compound & space group & theory & remark & excess enthalpy over a mechanical mixture of Pm-3m MgZr3O and Pm-3m ZnZr3O [meV/atom] \\
\hline
magnesium zinc zirconium oxide MgZnZr6O2 & #225 & MACE-MPA-0 (machine-learned potential) & doubtful: the cell and its end members may not have kept one structure & 13.93 \\